* cleavage of the Si–O bond in the oxynitride cluster model Si(NH<sub>2</sub>)<sub>2</sub>(OH)–OSiH<sub>3</sub> of silicon oxynitride by F⁻ and NH<sub>4</sub>⁺ in water, 3 further explicit waters, etchant at 1 mol/L, its parts already together, associative path: ωB97M-V/C-PCM//B3LYP-D4 (remark: this method missed its lab check) Gibbs energy of the third intermediate relative to the separated reactants (adduct, 25 °C) -25.4 kJ/mol, Gibbs energy of the fourth transition state relative to the separated reactants (Si-O breaks, 25 °C) 39.1 kJ/mol, Gibbs energy of the product complex relative to the separated reactants (25 °C) 7.4 kJ/mol
* the aqueous cleavage of the Y-O bond of YCl2(H2O)-OY(OH)2(H2O) (a cluster model of Y2O3) by H3PO4, 3 further explicit waters, etchant at 1 mol/L, a path on which the metal first binds the new group: r²SCAN-D4/SMD//B3LYP-D4 (remark: this method missed its lab check; includes the metal's uptake of water; the metal may hold too few waters; forms with a further bridge, which can be much lower, were left out) Gibbs energy of the third intermediate relative to the separated reactants (with the bond whole and a new group other than water on the metal, 25 °C) -147.6 kJ/mol, Gibbs energy of the fourth transition state relative to the separated reactants (Y-O breaks, 25 °C) -140.2 kJ/mol
* wet-chemical scission of the hafnium silicate model compound SiF<sub>3</sub>–OHf(OH)<sub>3</sub> at its Si–O linkage by F⁻ in aqueous medium, 3 further explicit waters, etchant at 1 mol/L, associative path: LC-ωPBE-D3(BJ)/SMD//B3LYP-D4 (remark: this method missed its lab check; includes the metal's uptake of water; the metal may hold too few waters; forms with a further bridge, which can be much lower, were left out) Gibbs energy of the third intermediate relative to the separated reactants (adduct, 25 °C) -57.9 kJ/mol, Gibbs energy of the fourth transition state relative to the separated reactants (Si-O breaks, 25 °C) -16.4 kJ/mol, Gibbs energy of the product complex relative to the separated reactants (25 °C) -37.7 kJ/mol